At the scalar-relativistic r²SCAN level, an isolated Te⁰–Ta⁰ atom pair (lowest electronic state found, spin-unrestricted) shows a ⟨S²⟩ value at R = 0.9 Å of 0.75, a ⟨S²⟩ value at R = 1 Å of 0.75, a ⟨S²⟩ value at R = 1.1 Å of 0.75, a ⟨S²⟩ value at R = 1.2 Å of 0.78, a ⟨S²⟩ value at R = 1.3 Å of 0.80 and a ⟨S²⟩ value at R = 1.4 Å of 3.77.

At the PBE0-D3(BJ)//ωB97X-D3(BJ) level, ion-pair production in the gas phase (e + Ru(PF3)3 → Ru(PF3)2⁺ + PF3⁻ + e) (remark: not checked against measurements; a ground state's spin is unsure) shows a thermodynamic threshold energy at 0 K of 9.08 eV.

According to HSE06, S on O's site in Dy2O3 (Ia-3) (with the pure elements as reservoirs) (remark: an unsure finite-size correction; the guest's 4f shell is frozen; not checked against measurements) has a defect formation energy at the valence band maximum (q = +6) of -3.35 eV.

According to rev-vdW-DF2, the reaction I2* → 2 I* on Si-terminated tetragonal MoSi2(112) (remark: the saddle is mainly another motion than the bond's breaking) has a dTS(I–I) of the breaking bond of 3.10 Å, a magnitude of the imaginary frequency at the transition state in the rigid-slab approximation of 12 cm-1, a Q_ads^TS (Bader, net) of -0.54 e and a zero-point energy correction to the forward activation energy of 0.00 eV.